NiMnTeO6 in P42nm; r2SCAN+U; density 6.05 g/cm³; energy above competing phases -16 meV/atom
rhombohedral NaCuMgTe₂ in R3m; r²SCAN; density 4.38 g/cm³; energy above competing phases 40 meV/atom; cohesive energy 3.00 eV/atom
tetragonal LiRhSn₄ in I4/mcm; GGA-PBE; formation energy -0.35 eV/atom
CdFeVO5 in C2/c; r2SCAN+U; calculated band gap 2.23 eV